{"compound": "an N vacancy near the interface of Al2O3 on Al0.25Ga0.75N(0001)", "system": "6.1 Å into the Al0.25Ga0.75N from interface 2, the N face, (000-1), of Al0.25Ga0.75N against Al2O3, at a site bonded to 4 Ga", "method": "r²SCAN", "remark": "one site in one model; shallow levels aren't counted", "stable charge state at the VBM of Al0.25Ga0.75N [e]": 3, "q (EF at Al0.25Ga0.75N CBM) [e]": -1}